Calculations on the reaction HfCl4 → HfCl3* + Cl* at a full inhibitor layer of 1,2,4-triazole (bound by triazole + OH* → C2H2N3* + H2O; 4.2 per nm²), less one molecule per cell, on amorphous HfO2 surface bearing 6.7 OH groups per nm² (surface cell area 1.19 nm²) with ωB97M-V//r2SCAN+rVV10 (remark: not checked against measurements; an unconfirmed saddle; one patch of a glass that a learned potential made) yield a transition-state energy (relative to the separated reactants) of -0.52 eV, an activation barrier (from the adsorbed state) of 1.00 eV and a shift of the transition-state energy by the inhibitor (inhibited less uninhibited surface, each at its best site) of 2.02 eV.